Task: estimate the r²SCAN result for interstitial Br (Br_i) diffusion in nickel monosilicide (space group Pnma) (stable configuration: substitutional Br on the Si sublattice plus the ejected Si atom) (remark: not checked against measurements; the small cell strains the interstitial, raising its energy; the small cell strains the saddle, raising its energy; reaching this path from the most stable site may cost more).
Answer: activation energy for migration along [010] neglecting zero-point energy 1.95 eV and migration energy E_m along [010] including zero-point energy 1.95 eV